NdGaN2 (I-42d), (110) slab by DFT (r2SCAN) (remark: 4f levels left out) → VBM depth below vacuum 3.64 eV
BeAl2SnN4 (Pc), (010) slab by DFT (r2SCAN) → VBM depth below vacuum 5.85 eV
Gd3AuO6 (P-1), (110) surface by DFT (r2SCAN) → VBM depth below vacuum 5.91 eV
LaBiOS2 (Pmn2_1), (010) slab by r2SCAN+D4 → VBM depth below vacuum 5.37 eV
CdInO(OH)2F (Cm), (010) slab by r2SCAN+rVV10 → VBM depth below vacuum 6.13 eV
inverse spinel NiFe2O4 (Imma), (110) slab by DFT (r2SCAN) → VBM depth below vacuum 4.96 eV
Ba2Cd3O5 (C2/m), (10-6) surface by DFT (r2SCAN) → VBM depth below vacuum 4.35 eV
In3AlAs4 (I-42m), (102) slab by DFT (r2SCAN) → VBM depth below vacuum 5.25 eV
NaHf2N3 (P6_3/mmc), (0001) slab by DFT (r2SCAN) → VBM depth below vacuum 1.27 eV
BaSi2O5 (P21/c), (100) surface by DFT (r2SCAN) → VBM depth below vacuum 3.65 eV
CaHfN2 (R-3m), (10-14) slab by DFT (r2SCAN) → VBM depth below vacuum 3.41 eV
GeSi2O6 (C2/c), (11-1) surface by r2SCAN+rVV10 → VBM depth below vacuum 8.55 eV
BeB4ON4 (R3m), (11-20) surface by DFT (r2SCAN) → VBM depth below vacuum 5.78 eV
Rb2AgSbO4 (P4/mmm), (100) slab by DFT (r2SCAN) → VBM depth below vacuum 3.75 eV
NdThB2CN3 (R32), (01-12) slab by DFT (r2SCAN) (remark: 4f levels left out) → VBM depth below vacuum 2.48 eV
normal spinel Mg2SnO4, (110) slab by DFT (r2SCAN) → VBM depth below vacuum 5.90 eV